Simulation summary

DD-r2SCAN gives a N vacancy next to a substitutional C impurity at the Si site in beta-Si₃N₄ (on the N site with 3 Si neighbours at a mean 1.74 Å, net spin 1 μB at charge -2 and 0 μB at charge -3, in a metastable form at charge -3) (remark: the same atoms are lower as another defect; such values missed their lab check) an emission width at 0 K (hole capture at charge -3) of 0.61 eV.
HSE06-D3(BJ)//r2SCAN+rVV10 predicts that the reaction Ni* + F* + H2(g) → NiH* + HF(g) at a top Ni atom (originally bonded to 5 F) on NiF₂(110) facet (1.20 nm² cell) (remark: not checked against measurements) has a reaction energy of the ligand's uptake of 1.01 eV.
LAK on r2SCAN geometries gives an O atom (bonded to 2 In and 1 Ga; 2.84 Å from the defect) at interstitial H (charge -1; as H on metal; nearest metals In at 1.7 Å, Ga at 2.7 Å, In at 2.8 Å, Ga at 2.8 Å and Ga at 3.4 Å) in amorphous In-Ga-O with In:Ga = 1:1 (remark: such values missed their lab check; a learned potential made the glass; usually not the lowest form at this charge) a quadrupole coupling C_Q of ¹⁷O of 5.75 MHz.
r2SCAN meta-GGA gives an O vacancy near the interface of SiO2 on the polar faces of 4H-SiC (2.6 Å into the amorphous SiO2 from interface 2, the C face, (000-1), of 4H-SiC against SiO2, total charge 0, reaction: Si-Si + H2O → Si-OH + H-Si) (remark: one path at one site in one model; the reactants have a lower arrangement; not checked against measurements) a reaction energy (final less initial state) of -2.03 eV.
r2SCAN with HSE06 band edges predicts that a substitutional Au impurity at the Ce site in fluorite CeO₂ (remark: spin-orbit coupling matters here, and is left out; less sure for a partly filled d or f shell; r2SCAN misplaces the host's 4f levels; a lower state may be missing; the host's gap may be too narrow) has a transition level above valence band (-1/-2) of 2.80 eV, a transition level below conduction band (-1/-2) of 0.82 eV, a transition level above valence band (-2/-3) of 3.07 eV and a transition level below conduction band (-2/-3) of 0.56 eV.
r2SCAN+rVV10 predicts that Ta(NtBu)(NEt2)3 adsorbed on chlorinated monoclinic HfO2(-111), with 2.3 terminal Cl and 6.9 bridging Cl per nm² (coverage 0.57 per nm², intact) (remark: not checked against measurements) has an adsorption energy (negative if bound) of -0.98 eV.
RPBE on r2SCAN geometries gives an extra Si atom in amorphous TaB2 (relaxed from the largest voids, mean over sites) (remark: the same calculation in r2SCAN missed its lab check; a learned potential made the glass; a lower path may be missing; single hops understate the barrier to diffusion) a barrier of the easiest single hop of 1.33 eV and a solution energy at the easiest hop's saddle (against bulk Si) of 2.34 eV.
rev-vdW-DF2 gives SiBrCH₃* on Si-terminated ZrSi₂(021) (c < a < b) a shortest bond from adsorbate Si to surface Si of 2.41 Å, a shortest bond from adsorbate Si to surface Zr of 3.29 Å, a C-H bond length within the adsorbate of 1.10 Å, a C-Si bond length within the adsorbate of 1.89 Å and a Si-Br bond length within the adsorbate of 2.32 Å.
r2SCAN on r2SCAN+rVV10 geometries gives a surface As atom (bonded to H and 3 Ga; 0.4 Å below the adsorbate-free surface's top heavy atom) beside the adsorbed product of the step H2 → H* + H* (H2 dissociates at a bond to H) on clean (110) surface of GaAs (coverage 0.74 per nm²) (remark: the product may have lower forms) a Bader charge of As (ground state) of -0.29 e and a Bader charge of As (with the core hole, counting its charge) of -0.37 e.
r2SCAN on HSE06 geometries predicts that Hf on Al's site next to Y on Al's site in wurtzite AlN in P63mc (charge 0, spin 1/2, about C1 symmetry, nucleus: Hf with 4 N at 2.02 to 2.10 Å, part of the defect and with the most spin) has a net spin on the atom (in its Voronoi cell) of 0.306 electrons.
B3LYP-D4/C-PCM with no outer waters gives [Ga(C₁₀H₈N₂)(H₂O)₄]³⁺ in aqueous solution (octahedral, singlet, ligand bound by 2 ring N; ligand, in any protonation state: 2,2′-bipyridine) a shortest bond length from Ga to the ligand's ring N of 2.019 Å, a longest bond length from Ga to the ligand's ring N of 2.027 Å, a shortest bond length from Ga to water of 2.020 Å and a longest bond length from Ga to water of 2.040 Å.
r2SCAN+rVV10 on rescaled r2SCAN geometries predicts that interstitial P in Ta in No. 229 (most stable site, P next to 6 Ta, P taken from P2 gas) (remark: not checked against measurements) has a solution energy (without zero-point energy) of -0.98 eV and a solution energy (with zero-point energy from r2SCAN) of -0.93 eV.
r2SCAN with a full core hole gives an O atom (neighbours Ga at 1.85 Å (which has 4 O), In at 2.07 Å (6 O), In at 2.18 Å (6 O), In at 2.39 Å (6 O)) in amorphous In-Ga oxide (In:Ga = 2:1) (defect-free, quenched sample 7, 1 eV broadening, energy scale calibrated to ZnO's measured peak) (remark: not checked against measurements; a learned potential made the glass) a peak cross-section of the O K-edge absorption (1st of 3 peaks) of 0.92 Mb, a peak cross-section of the O K-edge absorption (2nd of 3 peaks) of 0.91 Mb and a peak cross-section of the O K-edge absorption (3rd of 3 peaks) of 0.32 Mb.
r2SCAN molecular dynamics gives one impact of a neutral 50 eV Ar atom on (0001) surface of α-quartz SiO₂ bearing 9.7 geminal silanols per nm² (incident along the normal, aimed at a point 0.1 Å from the highest Si atom, on a line that passes 1.36 Å from O at the top and 1.42 Å from O 0.2 Å below the top, slab at 0 K, depths below the host's highest atom, negative above it) (remark: the total energy wasn't well conserved; one trajectory, not a mean) a gain in potential energy (at 0.8 fs) of -0.01 eV, a gain in potential energy (at 5 fs) of 0.20 eV, a gain in potential energy (at 9.2 fs) of 1.86 eV, a gain in potential energy (at 13.5 fs) of 8.40 eV, a gain in potential energy (at 19 fs) of 20.58 eV and a gain in potential energy (at 21.1 fs) of 22.91 eV.
r2SCAN+rVV10 gives a surface O atom (bonded to H and 2 Zr; 0.1 Å above the adsorbate-free surface's top heavy atom) beside reacted EtCOOH (split into C3H5O2 (on Zr) and H (on O)) on clean m-ZrO₂(1̄11) (coverage 0.75 per nm²) (remark: other products may be lower) a bond length O-H of 0.96 Å, a shortest bond length O-Zr of 2.18 Å and a longest bond length O-Zr of 2.22 Å.
PBEsol on HSE06 geometries gives a substitutional Al impurity at the B site next to a substitutional Al impurity at the B site in h-BN (at the measured lattice, charge +1, spin 1/2, about C2 symmetry, nucleus: N with 2 B at 1.42 to 1.43 Å and 1 Al at 1.77 Å, 2.63 Å from the atom with the most spin, mean of 2 alike) an isotropic ¹⁴N hyperfine coupling a of 8.39 MHz, an axial ¹⁴N hyperfine coupling b (A∥ = a + 2b) of 6.16 MHz, a quadrupole coupling eQVzz/h of ¹⁴N of -1.32 MHz and a net spin on the atom (in its Voronoi cell) of 0.113 electrons.
rev-vdW-DF2 gives the band of the bend of OH bonded to Ga (mixed with the bend of OH bonded to two Zn; the lower in wavenumber of 2 such; one mode per cell) at the reacting site before the step O-H* + O-AlCl2* → (O)2AlCl* + HCl (earlier: AlCl3 monomer binds at O-H and loses Cl as HCl) on OH-terminated amorphous InGaZnO₄ (6.9 OH nm⁻²) (1.2 nm² cell) (remark: such values missed their lab check in r2SCAN+rVV10; one small patch, and a learned potential made the glass; other bonds also changed, which the equation doesn't show) a harmonic wavenumber of 817 cm-1.
LAK on r2SCAN geometries predicts that Tl-doped Si₃Ge (P-4m2, 6.25% of Ge sites substituted, 7.5×10²⁰ cm⁻³) (ordered alloy, periodic array of neutral dopants, at the undoped r2SCAN lattice, no spin-orbit coupling) (remark: the same calculation in HSE06 missed its lab check) has an optical effective mass (undoped host with as many holes in rigid bands) of 0.359 m_e and a unscreened plasma energy (undoped host with as many holes in rigid bands) of 1.70 eV.
LAK + defect scattering theory gives a W vacancy next to interstitial B in WSi₂ in No. 139 (in a hole beside the vacant site) (remark: not checked against measurements; only the initial slope, as a whole at.% may add far less) a residual resistivity in the dilute limit (averaged over directions) of 397 μΩ cm per at.%.
rev-vdW-DF2 gives the reaction SiHN(CH3)2* → N(CH3)2* + SiH* on Co/Si-terminated CoSi2(110) a N-Si distance in the transition state (breaking bond) of 2.81 Å, a magnitude of the transition state's imaginary frequency (rigid slab) of 26 cm-1, a net Bader charge on the adsorbate in the transition state of -0.52 e and a zero-point correction to the forward barrier of -0.05 eV.
r2SCAN+rVV10//rev-vdW-DF2 gives CH₂CHCCH* → CH₂CHCC* + H* on the Al-terminated Ni₂Al₃(101̄1) surface (remark: not checked against measurements) a reaction energy (each species adsorbed separately) of 0.37 eV.
r2SCAN-D4/SMD//B3LYP-D4 gives the splitting of the silicon–nitrogen bond of Si(NH₂)₂-NH in the Si(NH₂)₂NH(SiH₂NH)₃ ring, a molecular model of silicon nitride, on reaction with HF₂⁻ in water (3 further explicit waters, etchant at 1 mol/L, associative path) (remark: this method missed its lab check) a Gibbs energy of the reactant complex relative to the separated reactants (25 °C) of 10.4 kJ/mol, a Gibbs energy of the first transition state relative to the separated reactants (Si-F forms, 25 °C) of 35.7 kJ/mol, a Gibbs energy of the first intermediate relative to the separated reactants (adduct, 25 °C) of -29.7 kJ/mol, a Gibbs energy of the second transition state relative to the separated reactants (2 H transfers, 25 °C) of 23.7 kJ/mol, a Gibbs energy of the second intermediate relative to the separated reactants (adduct, 25 °C) of 16.8 kJ/mol and a Gibbs energy of the third transition state relative to the separated reactants (Si-N breaks, 25 °C) of 22.6 kJ/mol.
r2SCAN on HSE06 geometries gives a substitutional vanadium impurity at the Si site next to a Si-on-C antisite defect in 4H-SiC (4H polytype, charge 0, spin 1/2, on the quasi-cubic site of C and the quasi-cubic site of Si, about C1 symmetry) a net spin on all the C atoms of 0.03 electrons, a net spin on all the Si atoms of 0.07 electrons and a net spin on all the V atoms of 0.89 electrons.
r2SCAN+rVV10 with HSE06 band edges gives interstitial Au in Ge₄Se₃S in No. 2 (an ordered alloy, in the growth that favours it most, with chemical potentials relative to the elements of 0 eV for Au) (remark: a lower state may be missing; the defect may not keep this charge in a larger cell; not checked against measurements) a formation energy with Fermi level at valence band top (charge +2) of 0.77 eV.